DFT results

When interstitial B paired with Al substituting for Mo in molybdenum [Im-3m, no. 229] (supercell with 108 lattice sites) is calculated with DFT (r2SCAN), the d(Al–B) in the lowest-energy structure found is 4.77 Å.